{"formula": "one N2 molecule on free-standing monolayer h-BN with a divacancy", "case": "physically adsorbed", "xc": "HSE06-D3(BJ) on r2SCAN+rVV10 geometries", "remark": "the molecule can also react with the sheet", "computed zone-center energy gap in a periodic sheet of 70 atoms [eV]": 3.51}
{"formula": "one Xe atom on free-standing monolayer h-BN with a 13-atom hole (the three rings about one B) whose 9 rim atoms each carry one H", "case": "at the TS for diffusion through the layer", "xc": "HSE06-D3(BJ) on r2SCAN+rVV10 geometries", "computed zone-center energy gap in a periodic sheet of 92 atoms [eV]": 5.70}